Simulation summary

The (110) surface of HfSiO4 (F-43m) (5.8 Å film) was studied in DFT (PBEsol), where its mean nearest-neighbour distance equals 1.671 angstrom, its slab thickness between the outermost nuclei equals 4.825 angstrom and its minimum interatomic distance equals 1.543 angstrom.
the CdNaSb(010) surface (Pnma, No. 62) (7.1 Å thick) was studied in DFT (LDA) (remark: doubtful: it includes the strain energy of another functional's geometry), where its surface energy per unit area equals 0.5 J m-2.
Within vdW-DF-cx, a sheet of W2S3Se (Cm) (2 layers) (remark: doubtful) is found to have an ionization potential (IP) of 5.7 eV.
the BSbO4(100) surface (I-4, No. 82) (12.0 Å thick) was studied in MACE-MPA-0 (machine-learned potential), where its surface energy per unit area equals 1.0 J m-2.
Within DFT (PBE), the NiPtGe(100) surface (Pmmn, No. 59) (4.2 Å thick) is found to have a vacuum work function of 4.8 eV.
The neutral oxygen vacancy (next to 1 Al) in AlGaIn2O6 (P-6m2, No. 187) (30-atom simulation cell) was studied in vdW-DF-C09, where its computed largest energy gap near the Fermi level equals 0.742 eV and its computed occupied-unoccupied gap equals 0.338 eV.
Within DFT (LDA), Sn2Ge2Se3Te (Pm, No. 6) (remark: doubtful: the gap is so narrow that the bands may be inverted) is found to have a CBM effective mass of 0.15 m_0.
Within DFT (PBEsol), a neutral Ti vacancy in TiSi (Cmmm) (under +0.8% of biaxial strain in the (010) plane, 32-atom cell) is found to have a DOS near E_F (about ±0.4 eV) of 0.643 states/eV per atom.
Within PBE+D3(BJ), a two-dimensional (2D) nanosheet of Ga2AlIn3S3Se3 (Cm, No. 8) (2-layer stack) (remark: doubtful) is found to have an ionization potential (IP) of 5.0 eV.
The (10-10) surface of WN (P63/mmc) (4.9 Å film) was studied in DFT (PBEsol), where its vacuum work function equals 4.9 eV. Experimentally, WN (phase not stated) has a work function of 5 eV (capacitor top electrode material).
Within DFT (PBEsol), luzonite-type In0.25Ga0.75P is found to have a density ρ of 4.357 g/cm³, a mean nearest-neighbour distance of 2.387 angstrom, a cell length a of 5.547 angstrom, an average nearest-neighbor distance around In (CN = 4) of 2.500 angstrom and an average nearest-neighbor distance around Ga (CN = 4) of 2.371 angstrom.
Within DFT (PBEsol), the FeNi(001) surface (C2/m, No. 12) (17.0 Å thick) is found to have a magnetization M of 1.6 μ_B/atom.